Crystal & Space group & Case & Theory & Remark & Result \\
\hline
cubic Rb$_2$NaCrCl$_6$ & Fm$\bar{3}$m & - & PBEsol+DMFT & - & largest screened d-shell local moment in the paramagnetic phase 3.025 μ_B; largest unscreened (instantaneous) d-shell local moment 3.185 μ_B \\
(010) monoclinic K$_2$CdSbH surface & P2$_1$/m & 9.6 Å film & HSEsol & - & electron affinity 1.80 eV \\
TaWO4 & Pmn21 & (100) surface, 8.3 Å film & DFT-PBEsol & doubtful: this method may have relaxed the cell to another structure than the given one & mean density of states in a window of roughly ±0.2 eV centred on E$_F$ 0.423 states/eV per atom \\
tungsten telluride (WTe$_2$) & - & two-dimensional (2D) nanosheet & rMGGAC & - & electron affinity 3.64 eV \\